Calculated properties

r2SCAN predicts that an H atom (neighbours Ga at 1.57 Å (which has 3 O), In at 2.17 Å (4 O); nearest O at 2.62 and 2.69 Å; H at 2.27 Å) at an O vacancy holding two H (charge 0; as two H on metals; the missing O was bonded to 2 In and 1 Ga; nearest metals Ga at 1.9 Å, In at 2.3 Å, In at 2.3 Å, In at 3.5 Å and Zn at 4.0 Å) in amorphous InGaZnO4 of low density (4.75 g/cm³) (remark: such values missed their lab check, which had only other elements; a learned potential made the glass) has a nuclear quadrupole coupling constant C_Q of ²H of 0.073 MHz and an electric field gradient asymmetry parameter of 0.27.